Computed values

1. Sr3MgPtO6 in R-3c, (01-12) surface, ending in O over SrMg, from the bulk band edges: HSE06 ionization energy 5.15 eV
2. YScO3 in R-3, (01-12) surface, ending in O over O and Y, from the bulk band edges: HSE06 ionization energy 6.09 eV
3. (001) Nb₂SiTe₄ surface in P2₁/c, monoclinic, 2 Te termination above Nb₂Si, from the bulk band edges: r²SCAN+rVV10 ionization energy 4.49 eV
4. (21-34) Gd₃ScO₆ surface in R-3, rhombohedral, GdO termination above GdO and O, from the bulk band edges: HSE06 ionization energy 5.97 eV
5. (100) Tl₄SrMn₃F₁₂ surface in Im-3m, cubic, F termination above Tl₄F₂, from the bulk band edges: r²SCAN+U ionization energy 4.79 eV
6. (001) Ba₂VN₃ surface in Cmce, orthorhombic, N termination above Ba, from the bulk band edges: HSE06 ionization energy 3.94 eV
7. (001) Ba₃Cu₂O₅ surface in Immm, orthorhombic, BaO termination above CuO, from the bulk band edges: r2SCAN ionization energy 2.28 eV
8. (110) CrVO4-type InVO₄ surface, O termination above V and 2 O, from the bulk band edges: r2SCAN ionization energy 10.42 eV
9. (100) Mn(H₂PO₄)₂·2H₂O surface in P2₁/c, monoclinic, 2 H (out of H₂O) termination above half a plane of O, H, O (out of H₂O) and HO₂, from the bulk band edges: HSE06 ionization energy 6.58 eV
10. (010) alpha-Sr₂V₂O₇ surface, O termination above 2 O, from the bulk band edges: HSE06 ionization energy 8.53 eV
11. (001) Zn₂Sn₂Sb₃P surface in C2, monoclinic, half a plane of Sb termination above Zn, from the bulk band edges: HSE06 ionization energy 4.43 eV
12. K3BAs2 in C2/c, (110) surface, ending in KAs over K, from the bulk band edges: HSE06 ionization energy 3.33 eV